Crystal  System  Functional  Remark  Calculated mean energy of the second-lowest majority-spin impurity band in the gap above the valence band edge [eV]  Calculated E_min − E_VBM of the second-lowest majority-spin impurity band in the gap [eV]  Calculated upper edge of the second-lowest majority-channel impurity band within the gap, above the valence-band edge [eV]  Filling fraction of the second-lowest in-gap impurity band in the majority-spin channel [%]  Fraction of the second-lowest majority-spin impurity band in the gap localized on W [%]  Contribution of the neighbors of W to the second-lowest majority-spin impurity band in the gap [%]
MgZnO2 (Pmc21) with W on 12.5% of the Zn sites (2.6×10²¹ cm⁻³)  ordered alloy, periodic array of neutral dopants, at the undoped r2SCAN lattice, site symmetry m, no spin-orbit coupling  TASK on r2SCAN geometries  not checked against measurements; the host is distorted throughout the cell; another form is close in energy, and other methods may prefer it; the valence band edge is ill-defined  2.76  2.64  2.87  100  72  16